Ta$_{6}$Ti (space group R-3, No. 148), +0.75% biaxial strain in the (0001) plane by DFT (PBEsol) -> lattice strain perpendicular to the (0001) planes -0.840 %
Sn$_{2}$CdMgO$_{6}$ (space group R3, No. 146), -1% biaxial strain in the (0001) plane by DFT (PBEsol) -> lattice strain perpendicular to the (0001) planes 0.923 %
RuBiO$_{3}$ (space group R3c, No. 161), +1% biaxial strain in the (0001) plane by DFT (PBEsol) -> lattice strain perpendicular to the (0001) planes -1.063 %
CdMnTi2O6 (space group R3), +0.75% biaxial strain in the (0001) plane by DFT (PBE) -> lattice strain perpendicular to the (0001) planes -0.675 %